Simulation summary

With r²SCAN, we obtain for Ba2Sr6RhIn (Fm-3m) a nearest-neighbour bond length d(Sr–Rh) of 2.96 angstrom, a nearest-neighbour bond length d(Sr–In) of 3.37 angstrom and a nearest-neighbour bond length d(Ba–Sr) of 4.48 angstrom.
Calculations on CaMg₅Cu₂ (Immm) with r²SCAN yield a nearest-neighbour bond length d(Mg–Cu) of 2.62 angstrom and a nearest-neighbour bond length d(Ca–Cu) of 3.20 angstrom.
Calculations on Sc₅Ni₄Rh (P4/mmm) with r²SCAN yield a nearest-neighbour bond length d(Sc–Ni) of 2.73 angstrom and a nearest-neighbour bond length d(Sc–Rh) of 2.77 angstrom.
With r²SCAN, we obtain for TlGdBeF₆ (P2₁/m) a nearest-neighbour bond length d(Be–F) of 1.53 angstrom, a nearest-neighbour bond length d(Gd–F) of 2.29 angstrom and a nearest-neighbour bond length d(Tl–F) of 2.82 angstrom.